Compound	Case	Theory	Remark	Result
α-cristobalite SiO2(101) with 4.9 F per nm²	ligand transfer F* + HBr → Br* + HF, which hands Br to a top Si atom (originally bonded to 3 O and 1 F), 1.63 nm² cell	HSE06-D3(BJ)//r²SCAN+rVV10	not checked against measurements	energy of adsorption before the reaction step (negative if bound) -0.25 eV; energy of reaction between the separated reactants and the separated products 0.45 eV; E(adsorbed products) − E(separated reactants) 0.30 eV; product desorption energy 0.15 eV
Si(111) with one Cl on each top Si atom	etch step (*Si)2SiCl2 + Cl2(g) → (*Si)SiCl3 + *SiCl (Cl2 breaking the Si-Si back bond; once the site has reacted with 1 Cl2), 1.15 nm² cell	HSE06-D3(BJ)//r²SCAN+rVV10	not checked against measurements; an adsorbed atom starts beneath the surface; includes the strain of a crowded layer	energy of adsorption before the reaction step (negative if bound) -0.20 eV
H-terminated Ge(110) (one H per surface Ge atom)	etch step (*Ge)(*GeH)2Ge• + CHF3(g) → (*Ge)(*GeH)2GeF + CHF2(g) (the dangling bond taking F from CHF3), 1.36 nm² cell	r²SCAN+rVV10	not checked against measurements	energy change on adsorption of the intact reactant (negative if bound) -0.18 eV; net energy change from isolated reactants to isolated products 0.55 eV; final-state energy relative to the separated reactants (products still adsorbed) 0.41 eV; desorption energy of the gas-phase product 0.14 eV
clean AlN(101̄0) surface	reaction B(C2H5)3(g) → B(C2H5)2* + C2H5* (dissociative adsorption; B(C2H5)2 goes to the N atom and C2H5 to the Al atom) at two top atoms that face each other across a trough (bare Al and bare N), 1.23 nm² cell	HSE06-D3(BJ)//r²SCAN+rVV10	not checked against measurements	energy change on reactant adsorption (adsorbed minus separated) -2.27 eV; E_rxn of the product vs. separated reactants -2.18 eV